Computed values

Compound & Space group & Case & Theory & Remark & Result & experiment \\
\hline
tetragonal Pt$_2$Co$_2$Fe$_3$Mn$_3$ & P4mm, no. 99 & - & PET-OMat-S (machine-learned potential) & - & Hill shear modulus 60.86 GPa; Hill Young's modulus E$_H$ 163.7 GPa; single-crystal elastic constant C11 216.2 GPa; single-crystal elastic constant C12 132.2 GPa; single-crystal elastic constant C13 169.6 GPa; single-crystal elastic constant C33 222.1 GPa & - \\
tetragonal Al$_3$Co$_2$Ta & P4/mmm, no. 123 & - & SevenNet-0 (machine-learned potential) & - & single-crystal elastic constant C44 79.31 GPa; Hill-averaged Poisson ratio 0.385; polycrystalline longitudinal sound velocity 5.820 km s⁻¹; shear sound speed (polycrystalline) 2.514 km s⁻¹; Θ$_D$ (elastic) 355.4 K & - \\
orthorhombic GaScO$_3$ & Pmn2$_1$, no. 31 & - & HSE & - & calculated E$_{gap}$ 4.78 eV & - \\
tetragonal ZnPt$_6$Sb & P4/mmm, no. 123 & -1.2% biaxial strain in the (001) plane & r²SCAN & - & out-of-plane strain ε$_⊥$ for the (001) orientation 1.509 % & - \\
SrPd2AsP3 & Imm2 & +0.8% biaxial strain in the (010) plane & LDA & - & DOS within ~0.2 eV of E$_F$ 0.212 states/eV per atom; strain energy 1.453 meV/atom; mean biaxial stress (tension positive) 1.385 GPa & - \\
BaBiS3 & Pm-3m & - & TM & - & DOS within ~0.2 eV of E$_F$ 0.444 states/eV per atom & - \\
L12 Ni$_3$Pt & Pm$\bar{3}$m, no. 221 & +1% biaxial strain in the (111) plane & LDA & - & atomic volume 11.5 Å³/atom & - \\
monoclinic Cu$_2$CaCs$_2$S$_4$ & C2/m, no. 12 & - & GGA-PBEsol & - & DOS within ~0.2 eV of E$_F$ 0.758 states/eV per atom; Hill shear modulus 17.74 GPa; Hill Young's modulus E$_H$ 44.76 GPa; Hill-averaged Poisson ratio 0.262; polycrystalline longitudinal sound velocity 3.607 km s⁻¹; shear sound speed (polycrystalline) 2.050 km s⁻¹ & - \\
2H-CuAlO2 & P63/mmc & +2.4% uniaxial strain along [11-20] & GGA-PBEsol & - & average electron effective mass 0.67 m_0 & - \\
orthorhombic TaTe$_3$Se & Ama2, no. 40 & - & r²SCAN & - & atomic volume 28.4 Å³/atom & - \\
cubic ScRbCs$_2$F$_6$ & Fm$\bar{3}$m, no. 225 & - & r²SCAN & - & atomic volume 20.6 Å³/atom & - \\
rhombohedral Zr$_5$O$_8$ & R$\bar{3}$m, no. 166 & - & MACE-MPA-0 (machine-learned potential) & doubtful: it relaxed to a cell whose proportions differ from the given one's by over 8% & single-crystal elastic constant C44 49.52 GPa; Hill-averaged Poisson ratio 0.323; polycrystalline longitudinal sound velocity 5.764 km s⁻¹; shear sound speed (polycrystalline) 2.945 km s⁻¹; Θ$_D$ (elastic) 407.3 K & - \\
NbRe2S2Se4 & P3m1 & - & BEEF-vdW & - & heat of formation -0.41 eV/atom & - \\
C8H4Cr2Se8P2 & Cmce & - & LDA+U & without LO-TO splitting & top zone-centre optical mode 2333 cm⁻¹ & - \\
tetragonal AlNi$_3$Si$_2$ & P4/mmm, no. 123 & at 2.5 GPa & PET-OMat-S (machine-learned potential) & - & atomic volume 11.3 Å³/atom & - \\
tetragonal InRu$_5$Hf$_4$ & P4/mmm, no. 123 & - & r²SCAN+SOC & - & heat of formation -0.75 eV/atom & - \\
rhombohedral ZnCd$_3$Se$_2$Te$_2$ & R3m, no. 160 & - & r²SCAN & - & average electron effective mass 0.09 m_0 & - \\
orthorhombic AlIn$_3$P$_2$Sb$_2$ & Amm2, no. 38 & -2% uniaxial strain along [100] & PBE0 & - & calculated E$_{gap}$ 1.29 eV & - \\
MgScRhPt & F-43m & - & vdW-DF-C09 & - & calculated E$_{gap}$ 0.00 eV & - \\
trigonal GePtS$_2$Te$_2$ & P$\bar{3}$m1, no. 164 & on the lattice of GeSnS2Te2 & HSE & - & DOS within ~0.2 eV of E$_F$ 0.190 states/eV per atom & - \\
tetragonal SnAuNi$_2$ & P4/mmm, no. 123 & - & GGA-PBEsol & - & atomic volume 14.2 Å³/atom & - \\
Nb2V2Cr6CoNi & P2/m & - & SCAN+rVV10 & - & DOS within ~0.4 eV of E$_F$ 1.245 states/eV per atom & - \\
trigonal As$_2$WTe$_3$ & P$\bar{3}$m1, no. 164 & on the lattice of As2SbTe3 & r²SCAN+rVV10 & - & DOS within ~0.4 eV of E$_F$ 0.621 states/eV per atom & - \\
FeGe2 & I4/mcm & - & rSCAN & - & DOS within ~0.2 eV of E$_F$ 0.398 states/eV per atom; near-E$_F$ spin polarization -9.75 %; maximum spin magnetic moment on a single atom 1.925 μ_B & ordered moment = 1 μB (for Fe, 4.2 K, approximate) \\
orthorhombic Li$_3$PSe$_4$ & Pmn2$_1$, no. 31 & - & LDA & - & average electron effective mass 0.64 m_0 & - \\
rhombohedral K$_5$HF$_4$ & R$\bar{3}$m, no. 166 & - & vdW-DF & - & directional harmonic mean hole mass ⟨1/m$_h$*⟩⁻¹ 5.023 m_0 & - \\
monoclinic MoPdO$_4$ & P2/c, no. 13 & - & PET-OMat-S (machine-learned potential) & - & minimum optical phonon frequency ω$_{min}$ at the Γ point (imaginary modes negative) 95.63 cm⁻¹ & - \\
ScAg4Sn & F-43m & - & LDA & - & DOS within ~0.2 eV of E$_F$ 0.667 states/eV per atom & - \\
monoclinic C$_{18}$H$_{10}$F$_2$N$_2$ & P2$_1$/c, no. 14 & - & SCAN & doubtful & directional harmonic mean hole mass ⟨1/m$_h$*⟩⁻¹ 6.516 m_0 & - \\
monoclinic BiAlO$_3$ & C2/m, no. 12 & - & r²SCAN & doubtful: two programs disagree under PBEsol & directional harmonic mean hole mass ⟨1/m$_h$*⟩⁻¹ 1.777 m_0 & - \\
triclinic Cu$_4$Co$_2$Al & P1, no. 1 & - & EAM (force field) & - & atomic volume 12.2 Å³/atom & - \\
monoclinic AlAu$_3$Mn & P2$_1$/m, no. 11 & - & r²SCAN & - & unit-cell edge length a 4.758 Å; length of lattice vector b 4.735 Å; c-axis length 7.633 Å; mass density 13.64 g/cc; mean NN distance 2.722 Å; interaxial angle β in the conventional cell 107.7 deg & - \\